DFT results

titanium disilicide (TiSi2) (Cmcm, #63), freestanding 1.14 nm thick membrane with (110) surface orientation, made, 20 atomic planes, both surfaces truncated at the Si plane 0.40 Å above the next Si plane
functional: PBEsol on rescaled r2SCAN geometries
density of states at the Fermi level: 0.460 states/(eV atom)

tungsten silicide (WSi2) (I4/mmm, #139), isolated [100] nanowire with a diameter of 2.04 nm, made, modeled as a periodic W26Si52 cell of 78 atoms
functional: RPBE on rescaled r2SCAN geometries
remark: functionals differ widely on its moments; its moments gain little, and may vanish with more k-points
density of states at the Fermi level: 0.466 states/(eV atom)

dinickel silicide (Ni2Si) (Pnma, #62), freestanding 0.37 nm thick membrane with (010) surface orientation, made, 2-layer slab
functional: r2SCAN
density of states at the Fermi level: 0.936 states/(eV atom)

W (Im-3m), randomly placed Rh atoms on W sites, 12.0 per 100 lattice sites
functional: PBEsol
density of states at the Fermi level: 0.70 states/(eV atom)